DFT results

At the MACE-MPA-0 (machine-learned potential) level, Ga4SbAsBi2 (I-4) shows a V/N of 29.6 A^3/atom.